La2NbO8Ta (P2, #3), uniaxial strain ε = +0.5% along [001] / DFT-PBEsol / lattice constant a 5.284 Å / lattice constant b 5.654 Å / lattice constant c 5.484 Å / density 6.939 g/cm³ / mean distance to the nearest neighbour 2.001 Å / shortest distance from Nb to its first shell of neighbours 1.855 Å
Co6MoTa (P4/mmm, #123), (001) biaxial strain, ε = +4.5% / DFT-PBE / lattice constant a 3.772 Å / lattice constant c 6.918 Å / density 10.64 g/cm³ / mean distance to the nearest neighbour 2.541 Å / shortest distance from Ta to its first shell of neighbours 2.595 Å / longest distance from Ta to its first shell of neighbours 2.667 Å
N3Sc2Y (C2/m, #12), (100) biaxial strain, ε = +0.5% / DFT-PBE / lattice constant a 17.06 Å / lattice constant b 3.304 Å / lattice constant c 5.725 Å / density 4.825 g/cm³ / mean distance to the nearest neighbour 2.298 Å / shortest distance from Sc to its first shell of neighbours 2.281 Å
MnSe (Cmc21, #36), uniaxial strain ε = -1% along [010] / DFT-PBEsol / lattice constant a 4.070 Å / lattice constant b 6.753 Å / lattice constant c 6.702 Å / density 4.828 g/cm³ / mean distance to the nearest neighbour 2.455 Å / shortest distance from Se to its first shell of neighbours 2.455 Å; vs measured: unstrained MnSe (α, NaCl type, Fm-3m): density 5.47 g/cm³ (X-ray lattice constant)
Cr3O8Sn (C2/m, #12) / DFT-PBEsol / lattice constant a 8.905 Å / lattice constant b 5.977 Å / lattice constant c 4.515 Å / density 5.566 g/cm³ / mean distance to the nearest neighbour 1.902 Å / β of the conventional cell 90.36 °
B6N5P (P-62m, #189) / rev-vdW-DF2 / lattice constant a 4.569 Å / lattice constant c 6.641 Å / density 2.294 g/cm³ / mean distance to the nearest neighbour 1.499 Å / shortest distance from N to its first shell of neighbours 1.423 Å / longest distance from N to its first shell of neighbours 1.525 Å
IrRu4 (Cm, #8), uniaxial strain ε = +3% along [010] / DFT-PBEsol / lattice constant a 9.667 Å / lattice constant b 2.781 Å / lattice constant c 10.20 Å / density 14.48 g/cm³ / mean distance to the nearest neighbour 2.620 Å / shortest distance from Ir to its first shell of neighbours 2.618 Å
Ta2Nb4CN2 (C2) / DFT-r2SCAN / lattice constant a 5.337 Å / lattice constant b 9.248 Å / lattice constant c 4.947 Å / density 10.52 g/cm³ / mean distance to the nearest neighbour 2.164 Å / β of the conventional cell 90.21 °